Dy₆IrO₁₂ in R3̄, no. 148 was studied in r2SCAN (remark: 4f levels left out), where its theoretical direct gap E_g^dir equals 1.04 eV and its theoretical band-gap energy (incl. SOC) equals 0.87 eV.
Cs₂PbNp₃S₈ in R3m, no. 160 was studied in r2SCAN+rVV10, where its theoretical direct gap E_g^dir equals 1.06 eV and its theoretical band-gap energy (incl. SOC) equals 0.94 eV.
Within HSE06, Cs₄RhO₄ in I4/m, no. 87 is found to have a theoretical direct gap E_g^dir of 2.60 eV.
C₁₄H₁₈O₈ in P2₁, no. 4 was studied in HSE06, where its theoretical direct gap E_g^dir equals 6.33 eV and its theoretical band-gap energy (incl. SOC) equals 6.33 eV.